Calculations on zinc blende HgTe (110) (4.7 Å film) with PBE yield a mean NN distance of 2.789 angstrom, a film thickness (nucleus to nucleus) of 2.841 angstrom and a minimum interatomic distance of 2.789 angstrom.